Compound & Symmetry & System & Method & Remark & Energy relative to the C2 order with 54% unlike pairs [meV/atom] \\
\hline
Si2SO3 & C2 & C2 order with 38% unlike pairs & LDA & doubtful: it includes the strain energy of another functional's geometry & -21.28 \\